Calculations on SO2F2 (space group P41212) with r²SCAN+rVV10 yield a volume of 14.2 Å³ per atom.
Calculations on SrBi5O9 (strontium bismuth oxide) (space group No. 1) with r²SCAN+rVV10 yield a volume of 17.0 Å³ per atom.